## BaCuInSi2 (space group I-4m2)
DFT-PBEsol results
density of states within about 0.2 eV of the Fermi level: 0.200 states/eV per atom

## nickel diselenide (space group P-3m1), +1.2% biaxial strain in the (0001) plane
rVV10 results
density of states within about 0.2 eV of the Fermi level: 0.506 states/eV per atom
mean Fermi velocity: 4.720 10⁵ m/s
energy relative to the unstrained cell: 2.717 meV/atom
mean in-plane stress, positive in tension: 1.840 GPa

## V6CN2 (space group P-31m), on the lattice of Ta6CN2
r2SCAN+SOC results
density of states within about 0.2 eV of the Fermi level: 0.763 states/eV per atom

## Au2In (space group I4/mmm)
HSE12+SOC results
density of states within about 0.2 eV of the Fermi level: 0.283 states/eV per atom
mean Fermi velocity: 12.33 10⁵ m/s

## Mo2NbSe2Te4 (space group P3m1)
DFT (LDA) results
density of states within about 0.2 eV of the Fermi level: 0.488 states/eV per atom

## Sc-Au compound ScAu5 (space group F-43m), on the lattice of YAu5
MS1 results
density of states within about 0.2 eV of the Fermi level: 0.556 states/eV per atom

## ZrHfSiP (space group R3m)
hybrid DFT (HSE06) results
density of states within about 0.2 eV of the Fermi level: 0.519 states/eV per atom
mean Fermi velocity: 3.781 10⁵ m/s

## Sr-Y-Pt-Zn compound SrYPt2Zn2 (space group P-3m1)
DFT (r2SCAN) results
remark: doubtful
density of states within about 0.2 eV of the Fermi level: 0.565 states/eV per atom

## calcium silver antimonide (CaAg4Sb2) (space group R-3m)
hybrid DFT (HSE06) results
density of states within about 0.2 eV of the Fermi level: 0.105 states/eV per atom

## Au-Ag-In compound AuAg2In (space group I4/mmm)
hybrid DFT (HSE06) results
density of states within about 0.2 eV of the Fermi level: 0.257 states/eV per atom
mean Fermi velocity: 13.61 10⁵ m/s
shear modulus (Hill average): 22.41 GPa
Young's modulus (Hill average): 62.30 GPa
elastic constant C11: 109.3 GPa
elastic constant C12: 97.04 GPa

## titanium tantalum tungsten nitride (Ti2TaW2N5) (space group P3m1)
hybrid DFT (HSE06) results
density of states within about 0.2 eV of the Fermi level: 0.308 states/eV per atom

## PtGaGe (space group F-43m), on the lattice of CoGaGe
DFT (LDA) results
density of states within about 0.2 eV of the Fermi level: 0.281 states/eV per atom
mean Fermi velocity: 10.06 10⁵ m/s

## HfW2N (space group P4/nmm)
OFR2 results
density of states within about 0.2 eV of the Fermi level: 0.471 states/eV per atom

## Ag-Sc-Au-Zn compound Ag3Sc2Au2Zn (space group P-4m2)
DFT (r2SCAN) results
density of states within about 0.2 eV of the Fermi level: 0.436 states/eV per atom

## IrAl3 (space group Cmcm)
hybrid DFT (HSE06) results
density of states within about 0.2 eV of the Fermi level: 0.169 states/eV per atom

## Sr-Ag-Hg compound Sr2AgHg (space group Amm2)
MN15-L results
density of states within about 0.2 eV of the Fermi level: 0.723 states/eV per atom
mean Fermi velocity: 3.951 10⁵ m/s